Task: estimate the r2SCAN + T-matrix and Boltzmann transport result for F at an interstitial site in ZnInGaO₄ (IGZO) in R3m, no. 160 (ordered cell, q = -1, no phonon-electron scattering, n_def = 1e20 cm⁻³, isotropic average) (remark: this method missed its lab check on dopants that give free carriers; the defect's scattering is probably a little low; the real, disordered material conducts heat much less well).
Answer: lattice thermal conductivity at 200 K 33.8 W/(m K), lattice thermal conductivity at 400 K 15.2 W/(m K) and lattice thermal conductivity at 600 K 9.95 W/(m K)

Q: What does transition-state theory on rev-vdW-DF2//r2SCAN+rVV10 give for the etch step H(g) → H (on its neighbour Ge), with the surface's Ge-Ge parted (the first reaction of H• near the Ge-Ge back bond of (*Ge)2GeCl2; once the site has reacted with 1 Cl2) on (2×1) Ge(100) with Cl on every dimer atom, one each (surface area of 1.28 nm² per cell) (remark: r2SCAN+rVV10 missed its lab check on barriers; a lower path may exist; another bond may react more easily; includes the strain of a crowded layer; semilocal DFT tends to lower or remove radicals' barriers; the saddle may be that of another motion)?
A: The log10 of the rate of crossing the barrier in s⁻¹ (from the gas at 1 Torr, per free site, 250 °C) is 5.7 and the log10 of the rate of crossing the barrier in s⁻¹ (from the gas at 1 Torr, per free site, 600 °C) is 5.6.

Task: estimate the rev-vdW-DF2 result for HF adsorbate on RuAl(100), Al-terminated (remark: this method missed its lab check on binding energies; some starts fell apart, so it may be short-lived).
Answer: harmonic free energy of adsorption at 10 Pa (200 °C) 0.63 eV, harmonic free energy of adsorption at 10 Pa (300 °C) 0.82 eV and harmonic free energy of adsorption at 10 Pa (400 °C) 1.01 eV

Task: estimate the transition-state theory on optB88-vdW//r2SCAN+rVV10 result for the reaction [C6H4N3]* + HfCl4 → Cl* + [C6H4N3]HfCl3 at a full inhibitor layer of benzotriazole (bound by benzotriazole + OH* → C6H4N3* + H2O; 2.1 per nm²), less one molecule per cell, on amorphous SiO₂ surface with an OH density of 4.1 nm⁻² (1.45 nm² supercell, gas pressure 10 Pa) (remark: not checked against measurements; an unconfirmed saddle; one patch of a glass that a learned potential made; the reference layer relaxed to a lower form; the slab has a lower form; with estimated vibrations).
Answer: log10 of the net rate per site in s⁻¹, ignoring competing reactions (150 °C) -7.9, log10 of the net rate per site in s⁻¹, ignoring competing reactions (250 °C) -3.2 and log10 of the net rate per site in s⁻¹, ignoring competing reactions (350 °C) -2.1

Task: estimate the PBE0-D3(BJ) on r2SCAN+rVV10 geometries result for the reaction Si-H + H2O → Si-OH + H2 of one molecule with one Si-H bond in a-Si:H (10% H, H₁₂Si₁₀₈ cell) (at one 1.49 Å bond picked as typical, with the attacked Si bonded to H at 1.49, H at 1.49, Si at 2.30 and Si at 2.30 Å, and the leaving H to 1 Si) (remark: the same calculation in r2SCAN+rVV10 missed its lab check on reaction energies; a learned potential made the glass; some cells of the glass have a lower form).
Answer: reaction energy (from the free gas and the empty glass, with the by-product removed to the gas, negative if favourable) -0.35 eV

Task: estimate the r2SCAN with HSE06 band edges result for Ru substituting for In in bixbyite diindium trioxide (site 8a, first coordination shell 6 × O, average site–O distance 2.18 Å) (remark: such peaks were too low in GaN).
Answer: emission peak if radiative (hole capture at charge +1) 1.14 eV

Task: estimate the RPBE//rev-vdW-DF2 result for SiHCH₃* → SiCH₃* + H* on Ru(0001) (remark: a bond is so stretched that an adsorbate may be little more than its pieces).
Answer: activation barrier from the adsorbed reactant 0.15 eV

Q: What does RPBE//rev-vdW-DF2 give for Al(N(CH₃)₃) dissociation to Al + N(CH₃)₃ (all species adsorbed on Cu(111)) (remark: this method puts whole depositions too far uphill)?
A: The reaction energy (each species adsorbed separately) is 0.81 eV.

Task: estimate the r2SCAN+rVV10 result for a free-standing (1̄01) slab of monoclinic (P21/c) HfO₂ with 8 cation layers (biaxially strained by +1.5%, no adsorbates) (remark: not checked against measurements).
Answer: effective coordination number in cation layer 1 (counted from the surface, mean of both faces) 4.8, effective coordination number in cation layer 2 (counted from the surface, mean of both faces) 6.7, effective coordination number in cation layer 3 (counted from the surface, mean of both faces) 7.0 and effective coordination number in cation layer 4 (counted from the surface, mean of both faces) 6.8

Q: What does RPBE//rev-vdW-DF2 give for the Al-terminated γ-TiAl(110) surface with adsorbed Al(N(CH₃)₂)2F (remark: the same calculation in rev-vdW-DF2 missed its lab check on binding energies)?
A: The harmonic free energy of adsorption at 10 Pa (200 °C) is 0.01 eV, the harmonic free energy of adsorption at 10 Pa (300 °C) is 0.33 eV and the harmonic free energy of adsorption at 10 Pa (400 °C) is 0.65 eV.

Q: What does HSE06-D3//r2SCAN+rVV10 give for Hf(OiPr)4 adsorbed on Si(100)-(2×1), with one OH and one H on each dimer, and every OH on the same side of the row (molecularly adsorbed at 0.42 per nm²) (remark: not checked against measurements; counts from the monomer, though the vapour can be largely dimers)?
A: The adsorption energy (negative if bound) is -1.46 eV.

Task: estimate the HSE06-D3(BJ)//r2SCAN+rVV10 result for the reaction [C2H5O]* + MoCl5 → Cl* + [C2H5O]MoCl4 at a full inhibitor layer of ethanol (bound by EtOH + OH* → C2H5O* + H2O; 5.4 per nm²) on amorphous Al₂O₃ surface with an OH density of 7.2 nm⁻² (A = 1.11 nm² per cell) (remark: not checked against measurements; from a constrained structure, not a true saddle; one patch of a glass that a learned potential made; the slab has a lower form).
Answer: transition-state energy (relative to the separated reactants) -0.65 eV and activation barrier (from the adsorbed state) 0.34 eV

Task: estimate the PBEsol result for Cu substituting for Rh at the Σ5 (310)[001] symmetric tilt grain boundary in CsCl-type RhAl (one solute atom per 0.84 nm²) (remark: not checked against measurements).
Answer: segregation energy from a substitutional site in bulk RhAl (negative if bound) (most stable site) -1.06 eV

Task: estimate the r2SCAN+rVV10 result for wurtzite Al0.75Sc0.25N with Zn on 2.08% of the cation sites and Hf on 2.08% of the cation sites (stress-free, one quasi-random Al34Sc12HfZnN48 cell).
Answer: static permittivity perpendicular to c (at fixed strain) 9.24 and static permittivity along c (at fixed strain) 12.24

Task: estimate the rev-vdW-DF2//r2SCAN+rVV10 result for the reaction SiH3Cl(g) → SiH3* + Cl* (dissociative adsorption; SiH3 goes to the C atom and Cl to the Si atom) at two bonded surface atoms (bare Si and bare C) on otherwise H-terminated 4H-SiC(112̄0) (A = 1.07 nm² per surface cell) (remark: not checked against measurements).
Answer: adsorption energy before reaction (negative if bound) -0.55 eV and reaction energy (from the separated reactants to the product) -2.48 eV

Task: estimate the optB88-vdW//rev-vdW-DF2 result for the reaction CHCHCHCHCHCO* + O* → CCHCHCHCHCO* + OH* on the Rh(111) surface (remark: the same calculation in rev-vdW-DF2 missed its lab check).
Answer: activation barrier from the separately adsorbed reactants 1.41 eV